{"formula": "elementary step HF* → F* + H* on the Si-terminated NbSi2(10-12) surface bearing 16.3 pre-adsorbed F per nm²", "case": "surface cell area 1.53 nm²", "xc": "rev-vdW-DF2", "remark": "this method missed its lab check on clean surfaces' barriers; the layer has a lower arrangement that the search missed; the barrier may be too high, as the path starts above the reactants' lowest state; the surface itself rearranges; the layer rearranges into a higher form than its reference, and a lower one may exist; may include a further rebuilding of the surface", "transition-state energy referenced to the vapor-phase reactant [eV]": 0.95, "coverage-induced shift of the transition-state energy from its clean-surface value, both relative to the gas phase [eV]": 1.01}
{"formula": "the reaction Rh(EtCp)(cod)* → Rh(cyclo[CCH2CH2CHCHCH2CH2CH])(EtCp)* + H* on Rh(211) precovered with 7.3 CO per nm²", "case": "1.78 nm² cell, cod: 1,5-cyclooctadiene", "xc": "rev-vdW-DF2", "C-H separation at the saddle point for the dissociating bond [angstrom]": 1.54, "magnitude of the imaginary vibrational wavenumber at the saddle point, slab kept rigid [cm-1]": 810, "q_ads(TS), net Bader charge [e]": 0.56, "ZPE correction to E_a,fwd [eV]": -0.24}
{"formula": "amorphous phase of In-Ga-Zn-O with 1:2:1 cation stoichiometry", "case": "O atom (bonded to 1 In and 2 Ga at 1.86 to 2.21 Å), defect-free, melt-quenched sample 6", "xc": "r²SCAN", "remark": "such values missed their lab check; a learned potential made the glass", "¹⁷O quadrupole coupling C_Q (eQV_zz/h) [MHz]": 4.47, "quadrupolar asymmetry parameter η_Q": 0.33}
{"formula": "amorphous In-Ga-Zn oxide (In:Ga:Zn = 1:1:2)", "case": "O atom (bonded to 1 In and 3 Zn; 3.32 Å from the defect) at an O vacancy (charge +2; the missing O was bonded to 2 In and 2 Zn; nearest metals Zn at 1.8 Å, In at 2.3 Å, In at 2.3 Å, Zn at 2.8 Å and Ga at 3.3 Å)", "xc": "LAK on r2SCAN geometries", "remark": "such values missed their lab check; a learned potential made the glass", "¹⁷O quadrupole coupling C_Q (eQV_zz/h) [MHz]": 1.14}
{"formula": "the product complex of the gas-phase ligand exchange Ti(N(CH3)2)4 + Al(CH3)2Cl → Ti(N(CH3)2)3Cl + Al(N(CH3)2)(CH3)2", "case": "singlet", "xc": "PW6B95-D3(BJ)//ωB97X-D3(BJ)", "remark": "not checked against measurements", "ΔH_298 with respect to the isolated reactants [kJ/mol]": -162.4}
{"formula": "AlI3 on Al/Ni-terminated NiAl(110) with preadsorbed acac (2.4 nm⁻²)", "case": "1.64 nm² cell, acac: acetylacetonate", "xc": "optB88-vdW//rev-vdW-DF2", "remark": "the same calculation in rev-vdW-DF2 missed its lab check on clean surfaces; it may split as it lands", "surface binding energy of the adsorbate, E_b (negative if bound) [eV]": -1.60}
{"formula": "a single Sb adatom on Ir(100)", "xc": "transition-state theory on PBEsol with r2SCAN+rVV10's prefactor", "remark": "the same calculation in r2SCAN+rVV10 missed its lab check on barriers", "hopping rate per path in the easiest direction at 25 °C [s⁻¹]": 6.6e-07, "hopping rate per path in the easiest direction at 100 °C [s⁻¹]": 0.0036, "hopping rate per path in the easiest direction at 250 °C [s⁻¹]": 65, "hopping rate per path in the easiest direction at 400 °C [s⁻¹]": 15000}
{"formula": "a single Bi adatom at an A step (with a square microfacet) of Ti(0001)", "xc": "RPBE", "remark": "the same calculation in r2SCAN+rVV10 missed its lab check on metal adatoms", "E_ad at the lower side of the step edge (isolated-atom reference, negative = stable) [eV]": -4.117}